harmonic transition-state theory on rev-vdW-DF2 run on the reaction Ru(Me-amd)2(CO)2* → Ru(Me-amd)(CO)2* + Me-amd* on Ru(10-11), Me-amd: N,N'-dimethylacetamidinate (remark: this method missed its lab check on barriers; a lower path, on which other bonds change too, may exist) finished: log10 of the forward rate constant in s⁻¹ (200 °C) = 11.0, log10 of the forward rate constant in s⁻¹ (300 °C) = 11.4, log10 of the forward rate constant in s⁻¹ (400 °C) = 11.7, log10 of the backward rate constant in s⁻¹ (300 °C, per site at unit coverages) = 0.1, log10 of the reaction probability per collision from the gas (300 °C) = 0.0
harmonic transition-state theory on rev-vdW-DF2 run on the reaction MoOCl4* → MoCl4* + O* on Mo(110) precovered with 10.7 Si per nm², 1.12 nm² cell (remark: this method missed its lab check on clean surfaces' barriers; the surface itself rearranges; an adsorbed state may be short-lived; it may split as it lands; a ligand has nearly left the adsorbed molecule; may be too fast, as any rise to the separated fragments isn't counted) finished: log10 of the forward rate constant in s⁻¹ (200 °C) = 6.8, log10 of the forward rate constant in s⁻¹ (300 °C) = 7.7, log10 of the forward rate constant in s⁻¹ (400 °C) = 8.4